First-principles data

## CsBa<sub>2</sub>LaS<sub>4</sub> [#65]
r²SCAN+rVV10 results
ρ: 4.33 g/cm³
formation energy with respect to competing phases: 15 meV/atom
E<sub>coh</sub>: 5.03 eV/atom

## CuHgPS<sub>4</sub> [#82]
r²SCAN+rVV10 results
ρ: 4.99 g/cm³
formation energy with respect to competing phases: -4 meV/atom
E<sub>coh</sub>: 3.27 eV/atom

## Sr2CaWO6 [Imm2]
r2SCAN results
ρ: 5.81 g/cm³
formation energy with respect to competing phases: 67 meV/atom
E<sub>coh</sub>: 6.06 eV/atom

## TlY<sub>2</sub>O<sub>3</sub>Cl<sub>3</sub> [#164]
r²SCAN+rVV10 results
ρ: 5.19 g/cm³
formation energy with respect to competing phases: 5 meV/atom
E<sub>coh</sub>: 5.24 eV/atom

## WSi4ON6 [P-6m2]
r²SCAN+rVV10 results
ρ: 5.28 g/cm³
formation energy with respect to competing phases: 63 meV/atom
E<sub>coh</sub>: 6.34 eV/atom

## Sc<sub>2</sub>Zr<sub>3</sub>Co<sub>13</sub> [#156]
r2SCAN results
ρ: 7.76 g/cm³
formation energy with respect to competing phases: 38 meV/atom
E<sub>coh</sub>: 5.01 eV/atom
DOS(E<sub>F</sub>): 0.94 per eV per atom

## Pb<sub>2</sub>PaO<sub>4</sub>Cl [#123]
PBE results
ρ: 8.74 g/cm³
formation energy with respect to competing phases: -47 meV/atom
E<sub>coh</sub>: 5.62 eV/atom

## Sr<sub>3</sub>AsN [#62]
r²SCAN+rVV10 results
ρ: 4.49 g/cm³
formation energy with respect to competing phases: -95 meV/atom
E<sub>coh</sub>: 3.88 eV/atom